At the r2SCAN+rVV10 level, amorphous La35Sc26Ti23Zr16 oxide (remark: a learned potential made the glass; this method failed its lab check; its conductivities tend to be low) shows a diffuson thermal conductivity (Allen-Feldman) at 300 K of 0.865 W/m-K and a thermal diffusivity at 300 K of 0.366 mm²/s.